Calculated properties

[r2SCAN+rVV10] wurtzite ZnO(0001) with a bridging hydroxyl coverage of 5.6 OH/nm², reaction O-ZnEt* + O3 → O-Zn(OOOEt)* (oxidant's insertion; following O-H* + ZnEt2 → O-ZnEt* + C2H6; the grafted Zn is bonded to one O and one OH of the surface), surface cell area 1.08 nm² (remark: the polar slab has an unscreened field): R(Zn-O) in the transition-state geometry, new bond = 1.97 Å, R(C-O) in the transition-state geometry, new bond = 2.55 Å, R(Zn-C) in the transition-state geometry, bond broken = 2.77 Å, lower-bound estimate of the transition structure's imaginary frequency = 91 cm⁻¹